Calculated properties

At the B2GP-PLYP-D3(BJ)//ωB97X-D3(BJ) level, the reaction GeF$_{3}$(NH$_{2}$)(g) + e⁻ → GeF$_{2}$(NH$_{2}$)⁺(g) + F(g) + 2e⁻ (remark: not checked against measurements) shows a thermochemical threshold energy at 0 K of 13.82 eV.
At the ωB97M-V/C-PCM//B3LYP-D4 level, the reaction in water in which HO$_{2}$⁻ retains its O–O bond while cleaving the Ga–O bond of a Ga(OH)$_{2}$(H$_{2}$O)-OGa(OH)$_{2}$(H$_{2}$O) cluster used to model Ga$_{2}$O$_{3}$ (with 3 extra explicit water molecules and 1 M etchant, route where the new group first attaches to the metal) (remark: this method missed its lab check; the metal has fewer neighbors than in many solids, so may react far more easily than its film; the metal may hold too few waters; ωB97M-V's barriers on metals are below measured ones; forms with a further bridge, which can be much lower, were left out) shows a Gibbs energy barrier at 25 °C (largest rise from the reactants or any minimum reached first) of 41.4 kJ/mol and a log10 of the Eyring rate per bond in s⁻¹ (25 °C, 1 mol/L of etchant) of 5.5.
At the PBEsol on rescaled r2SCAN geometries (VASP) level, In_Ge at the (111) extrinsic stacking fault in Ge (Fd-3m) (net charge -1 e) (remark: not checked against measurements) shows a segregation energy (on the site nearest the fault plane, negative if bound) of 0.009 eV and a segregation energy (on the lowest site near the fault, negative if bound) of -0.018 eV.
According to PBE0-D3(BJ)//ωB97X-D3(BJ), the electron-impact fragmentation of Zr(OH)$_{4}$ gas into the positive ion Zr(OH)$_{3}$⁺ and the negative ion OH⁻ (remark: not checked against measurements) has a thermochemical threshold energy at 0 K of 9.98 eV.
According to DFT-r2SCAN, the ($\mathrm{N_{O}}$ + $\mathrm{Si_{In}}$) complex in c-In$_{2}$O$_{3}$ (charge 0, C1 symmetry, local vibrational mode: the 2nd highest of 7 found about its light atoms, mainly a stretch of O-Si) (remark: its lab check passed, but had no case like this; the structure may be metastable in r2SCAN) has an isotope shift of the harmonic wavenumber (³⁰Si in place of ²⁸Si at the defect's Si) of -5.9 cm-1.
At the DFT-r2SCAN level, an O atom (bonded to 1 In and 3 Zn; 2.65 Å from the defect) at an O vacancy holding two H (charge 0; as two H on metals; the missing O was bonded to 3 In and 1 Zn; nearest metals In at 2.1 Å, Zn at 2.1 Å, In at 2.2 Å, In at 2.6 Å and Zn at 2.9 Å) in a-In-Zn-O (cation ratio In:Zn = 1:3) (remark: not checked against measurements; a learned potential made the glass; with the core hole its sign may differ) shows an initial-state O 1s binding-energy shift (relative to its element's mean in the defect-free film) of 0.12 eV and an initial-state O 1s binding-energy shift (relative to the same atom without the defect) of 0.10 eV.
According to ωB97M-V//ωB97X-D3(BJ), the gas-phase reaction e + Zn(OAc)$_{2}$ → Zn(OAc)⁻ + OAc (dissociative attachment, rearranged anion) (remark: not checked against measurements) has a thermochemical threshold energy at 0 K of 2.71 eV.
At the PBEsol on r2SCAN+rVV10 geometries level, perovskite SrTiO3 with 3 Y for Sr and 3 Al for Ti in 8 formula units (one quasi-random cell, stress-free, space group P1, pseudocubic axes a ≤ b ≤ c) (remark: not checked against measurements) shows a mean Born effective charge of Ti along a of 6.41 e, a mean Born effective charge of Ti along b of 6.44 e, a mean Born effective charge of Ti along c of 5.83 e, a mean Born effective charge of Al along a of 3.27 e, a mean Born effective charge of Al along b of 3.20 e and a mean Born effective charge of Al along c of 3.93 e.
At the PBEsol ΔSCF on HSE06 geometries level, an O atom (bonded to 4 Hf at 2.07 to 2.28 Å; 4.4 Å into the amorphous HfO2 from the interface) in a stack of HfO$_{2}$ on (001) germanium (remark: atoms' shifts narrowly missed their lab check; one small model of the interface) shows a core-level O 1s binding-energy shift (relative to the mean line inside the amorphous HfO2) of 0.25 eV, an initial-state part of the O 1s shift (relative to the mean line inside the amorphous HfO2) of 0.26 eV and a final-state (screening) part of the O 1s shift (relative to the mean line inside the amorphous HfO2) of -0.01 eV.
At the r2SCAN+SOC level, NaHg$_{2}$ (P6/mmm) (r2SCAN lattice parameters and atomic positions) (remark: the lattice has imaginary phonons at 295 K in one or more functionals) shows a product ρλ of resistivity and mean free path (constant mean free path, along a) of 15.2 ×10⁻¹⁶ Ω m², a product ρλ of resistivity and mean free path (constant mean free path, along c) of 10.7 ×10⁻¹⁶ Ω m² and a product ρλ of resistivity and mean free path (constant mean free path, from the conductivity's mean over directions) of 13.3 ×10⁻¹⁶ Ω m².
According to CCSD(T)//ωB97X-D3(BJ), the reaction IrF$_{2}$(NH$_{2}$)(g) + e⁻ → IrF(NH$_{2}$)⁺(g) + F(g) + 2e⁻ (remark: not checked against measurements) has a thermochemical threshold energy at 0 K of 12.90 eV.
At the DFT-r2SCAN level, a (311)-oriented MgO surface (Fm-3m) (16.4 Å slab, with a stepped cut in a cell of 5.14 × 5.93 Å at 107°, for the Mg atom 1.06 Å below the outermost atom) (remark: may depend on the slab's thickness) shows a Bader charge of 1.67 e and a shortest Mg-O distance of 1.962 Å.
According to r2SCAN+SOC, Nb2PdS6 (C2/m) (r2SCAN structure, axes b < c < a) (remark: without dispersion, so weakly bound layers or chains may lie too far apart; it has a gap, or nearly one, in some functional, so may be no metal) has a product ρλ of resistivity and mean free path (constant mean free path, from the conductivity's mean over directions) of 78.9 ×10⁻¹⁶ Ω m².
At the HISS level, self-trapped holes (a peroxide at charge +2) in amorphous In-Ga-Zn oxide (In:Ga:Zn = 1:3:6) (on atoms within a few Å of an O site at the top of the valence band, originally bonded to Ga at 1.86 Å, Zn at 1.92 Å, In at 2.11 Å, Fermi level at the conduction band minimum, against the perfect film) (remark: a learned potential made the glass; not checked against measurements, and a related check on crystals missed; one site in one model) shows a formation energy (charge +2) of 5.45 eV.
According to rev-vdW-DF2//r2SCAN+rVV10, the reaction Si-H* + aniline → Si-NHPh* + H2 on H-passivated Si(110) with a single H bonded to every outermost Si atom (supercell area of 1.25 nm²) (remark: r2SCAN+rVV10 missed its lab check on barriers) has an activation barrier (from the adsorbed state) of 2.17 eV and a transition-state energy (relative to the separated reactants) of 1.69 eV.
According to r2SCAN+rVV10//rev-vdW-DF2, Ru(cyclo[C(CH(CH3)2)CHCHC(CH2)CHCH]) adsorbed on Ru(0001) (remark: the same calculation in rev-vdW-DF2 missed its lab check) has a formation energy (against Ru(s), CH4(g) and H2(g)) of 8.47 eV.